DFT results

PBEsol on HSE06 geometries run on zinc-blende Si0.5Ge0.5 (space group #216), H at an interstitial site paired with O at an interstitial site, spin-1/2 center in the ordered alloy, 0 charge state, symmetry close to Cs (remark: this charge is never the stable one) finished: total spin population on the Ge atoms = 0.60 electrons, total spin population on the H atoms = 0.01 electrons, total spin population on the O atoms = 0.04 electrons, total spin population on the Si atoms = 0.36 electrons
PBEsol on HSE06 geometries run on rutile GeO2 (space group P42/mnm), N on O's site, charge 0, spin 1/2, about C2v symmetry finished: total spin population on the Ge atoms = -0.02 electrons, total spin population on the N atoms = 0.79 electrons, total spin population on the O atoms = 0.23 electrons